First-principles data

## amorphous InGaZnO4, Ga atom (bonded to 4 O; 3.57 Å from the defect) at an O vacancy holding two H (charge +2; as one H on metal and a hydroxyl; the missing O was bonded to 3 In and 1 Zn; nearest metals In at 1.8 Å, Zn at 2.0 Å, In at 2.4 Å, In at 2.6 Å and Ga at 3.5 Å)
DFT (r2SCAN) results
remark: not checked against measurements; a learned potential made the glass; includes a lasting rearrangement of the glass; without the cell's charged background, about 0.2 eV higher per unit of positive charge; with the core hole its sign may differ
initial-state Ga 1s binding-energy shift (relative to its element's mean in the defect-free film): -0.47 eV
initial-state Ga 1s binding-energy shift (relative to the same atom without the defect): -0.05 eV

## F⁻ formation from gas-phase CF$_{2}$⁻ by neutral loss of CF
ωB97M-V//ωB97X-D3(BJ) results
remark: not checked against measurements
dissociation energy at 0 K: 2.19 eV

## CCHC(O)CHCC_ads on molybdenum (110)
optB88-vdW//rev-vdW-DF2 results
remark: the same calculation in rev-vdW-DF2 missed its lab check
formation energy (against CH4(g), H2O(g) and H2(g)): 4.96 eV

## tetragonal V$_{5}$Si$_{3}$ (I4/mcm)
rev-vdW-DF2 results
shortest Si-Si distance: 2.354 Å
shortest Si-V distance: 2.474 Å
shortest V-V distance: 2.354 Å

## one Pb atom on free-standing monolayer 1H-MoS2 with a vacancy of one Mo and all its six S neighbours
r2SCAN+rVV10 results
remark: this method missed its lab check; the empty opening is metastable
binding energy (at its deepest site, against the free atom, positive if bound): 6.85 eV
energy relative to bulk Pb (at its deepest site): -3.75 eV
energy relative to an adatom on the pristine sheet (at its deepest site): -5.74 eV

## initially clean α-MoO$_{3}$(010) surface with 3.1 O atoms per nm² each replaced by 2 F, 1.29 nm² surface cell
r2SCAN+rVV10 results
remark: a rebuilt layer, which a real surface needn't reach; the slab may be too thin
number of broken back bonds in the cell: 1

## Ru–Ag pair (neutral atoms, isolated), Ru → Ag (at rest), vs. E$_{lab}$, classical scattering on the repulsive part of V(r), lowest state found
scalar-relativistic r2SCAN results
remark: not checked against measurements
nuclear stopping cross section (at 194 eV): 472 eV Å²
nuclear stopping cross section (at 581 eV): 911 eV Å²
nuclear stopping cross section (at 1937 eV): 1760 eV Å²
nuclear stopping cross section (at 5811 eV): 2920 eV Å²

## non-crystalline In–Ga–Zn oxide with [In]:[Ga]:[Zn] = 2:1:3, In atom (bonded to 6 O; 3.85 Å from the defect) at interstitial H (charge -1; as a hydroxyl; nearest metals Zn at 2.4 Å, Ga at 2.5 Å, In at 2.7 Å, In at 2.7 Å and In at 2.7 Å)
DFT (r2SCAN) results
remark: such values missed their lab check, which had only other elements; a learned potential made the glass; metals trap two of the electrons, and in HSE06 such forms are almost never as stable as charge +1; includes a lasting rearrangement of the glass; the sign means little, as η is near 1
quadrupole coupling C_Q of ¹¹⁵In: 183 MHz
field-gradient asymmetry η: 0.90

## formation of AlF$_{2}$ and HF from AlF$_{3}$ and a free H atom via gas-phase abstraction
PBE0-D3(BJ)//ωB97X-D3(BJ) results
reaction enthalpy at 298 K: 70.4 kJ/mol

## gas-phase reaction Ag(hfac)(thf) → Ag(hfac) + THF, hfac: hexafluoroacetylacetonato, thf: tetrahydrofuran
CCSD(T)//PBE0-D3(BJ) results
remark: not checked against measurements
bond dissociation enthalpy at 298 K: 84.8 kJ/mol

## Br–W pair (neutral atoms, isolated), W → Br (at rest), vs. E$_{lab}$, classical scattering on the repulsive part of V(r), lowest state found
scalar-relativistic r2SCAN results
remark: not checked against measurements
nuclear stopping cross section (at 330 eV): 685 eV Å²
nuclear stopping cross section (at 990 eV): 1320 eV Å²
nuclear stopping cross section (at 3301 eV): 2460 eV Å²
nuclear stopping cross section (at 9902 eV): 4110 eV Å²

## Sb_6 adsorbed on F-covered α-cristobalite SiO$_{2}$(101) (4.9 F/nm²), adsorption only, no surface reaction
HSE06+D3(BJ)//r2SCAN+rVV10 results
remark: the same calculation in r2SCAN+rVV10 missed its lab check; the flat form isn't level
energy of the heaped or upright form less the flat-lying form: -2.11 eV